Calculated properties

We ran r²SCAN on Mo1 Ta4 Ti1 (C2/m, monoclinic) (+1.5% [100] uniaxial strain) and found that its maximum distance from Mo to its first-shell neighbors is 2.800 Å and its strain averaged over the two transverse directions is -0.524 %. We ran PET-OMat-S (machine-learned potential) on ordered Ba2Zn0.5Cd0.5 (Cmmm, orthorhombic) (-3% (001) biaxial strain) (remark: without LO-TO splitting) and found that its highest Γ-point phonon frequency is 98 cm⁻¹.